Computed values

Task: estimate the transition-state theory on r2SCAN+rVV10 (no better than guessing on published processes) result for the initial uptake of HfCl4 after the inhibitor aniline (100 Pa; a layer with a one-molecule gap in each cell wherever it stays) on Cu with native oxide, represented by Cu₂O(100) bearing 5.6 bridging OH/nm², compared to a-SiO₂ bearing 4.1 OH/nm² (under 10 Pa of precursor) (remark: this method missed its lab check on sticking probabilities; first steps on ideal surfaces, not a film's selectivity; one patch of a glass that a learned potential made; the slab has a lower form; this approach missed its lab check on selectivity; uptake on oxidised Cu may be too low).
Answer: log10 of the uptake rate on oxidised Cu over that on SiO2 (150 °C) 0.0, log10 of the uptake rate on oxidised Cu over that on SiO2 (250 °C) 0.0 and log10 of the uptake rate on oxidised Cu over that on SiO2 (350 °C) -0.1